Within r2SCAN meta-GGA, tetragonal Sr3Al2O6(105) surface in No. 139 (O termination above O, from the bulk band edges) is found to have an E_vac − E_CBM of 2.0 eV.
Within DD-RSH-CAM, Cu on Zn's site in ZnCN2 in I-42d (remark: further charges may be stable) is found to have an emission linewidth at 300 K for hole capture by the -1 charge state of 0.72 eV.